First-principles data

AlH(CH3)2 adsorbed on Al-terminated RuAl(100) precovered with 11.2 CO per nm², 1.07 nm² cell by optB88-vdW//rev-vdW-DF2 (remark: the same calculation in rev-vdW-DF2 missed its lab check on clean surfaces; an adsorbed state may be short-lived; it binds differently on the clean surface) → shift in adsorption energy vs. the clean surface (positive if weaker) 1.54 eV
In-Ga-O in the amorphous phase (In:Ga at. ratio 1:5), O atom (bonded to 1 In and 3 Ga; to 1 In and 2 Ga without the defect; 3.20 Å from the defect) at interstitial H (charge -1; as a hydroxyl; nearest metals Ga at 2.6 Å, In at 2.7 Å, Ga at 2.8 Å, Ga at 3.1 Å and Ga at 3.2 Å) by LAK on r2SCAN geometries (remark: such values missed their lab check; a learned potential made the glass; metals trap two of the electrons, and in HSE06 such forms are almost never as stable as charge +1; includes a lasting rearrangement of the glass) → electric quadrupole coupling constant C_Q of the O-17 nucleus 3.20 MHz
rhombohedral LaAlO3 in R-3c, Cu on Al's site, net spin 2 μB at charge 0 and 1 μB at charge -1 by DD-r2SCAN (remark: such values missed their lab check) → E_rel (q = 0, from the q = -1 geometry) 1.08 eV, Huang–Rhys S of the final charge state 0 after a vertical transition at the geometry of charge state -1 23, effective phonon energy ħΩ in charge state 0, along the 0/-1 configuration coordinate 40 meV, E_rel (q = -1, from the q = 0 geometry) 1.16 eV, Huang–Rhys S of the final charge state -1 after a vertical transition at the geometry of charge state 0 25, effective phonon energy ħΩ in charge state -1, along the 0/-1 configuration coordinate 40 meV
c-boron nitride, point defect B_i, charge 0, C2v symmetry, local vibrational mode: the highest of 3, mainly a stretch of N-B by HSE06 at r2SCAN's lattice → harm. freq. 1810 1/cm
amorphous oxide with a metal composition of In:Ga:Zn = 3:2:1, O atom (bonded to 2 In and 1 Ga at 1.82 to 2.36 Å), defect-free, quenched sample 7 by r2SCAN with semicore states (remark: such values missed their lab check; a learned potential made the glass) → electric quadrupole coupling constant C_Q of the O-17 nucleus 5.94 MHz
Al substituting for Ti at the coincidence interface of C54 TiSi2(001) with Si-terminated 3C-SiC(111), one solute atom per 0.59 nm², matched at 3:7 surface cells, rotated by 10.7°, SiC strained by 1.6% and 1%, with a the shortest axis and c the longest by DFT (PBEsol) (remark: the same calculation in r2SCAN missed its lab check; an idealized interface, with no sites tried inside the SiC; includes a transfer of charge that parted faces wouldn't have) → solute-induced change in the work of separation per solute atom in the Rice-Wang model, solute on the SiC side after fracture (negative = embrittling) -1.35 eV
CuAu-type GaInAs2, (v_In + H_i) complex, In and Ga in alternate (001) planes (the real alloy is mostly random), charge -2, Cs symmetry, atom: the defect's H, with 1 As as neighbours by r2SCAN meta-GGA → ω_E (stiffest axis, all other atoms clamped) 2140 1/cm, Einstein-oscillator wavenumber ν̃_E for one atom vibrating along its second-stiffest axis in an otherwise rigid lattice 573 1/cm, lowest principal Einstein frequency of the atom with the rest of the lattice held fixed 492 1/cm
β-Si3N4(0001) with 6.0 NH2 and 6.0 NH per nm², band of the wag of NH2 bonded to Hf and Si (mixed with the twist of NH2 bonded to Hf and Si; antisymmetric Si-N stretch of N bonded to Hf and two Si; the 2nd highest in wavenumber of 4 such; one mode per cell) at the reacting site after the step N-H* + HfI4 → N-HfI3* + HI, 1.5 nm² cell by rev-vdW-DF2 (remark: not checked against measurements; the product may have lower forms) → IR intensity per cell with the field normal to the surface 4.6 km/mol